* Hf2Sc4CuAu in Pmmm, 2 + 2 superlattice: PET-OMat-S (machine-learned potential) atomic volume 20.8 Å³ per atom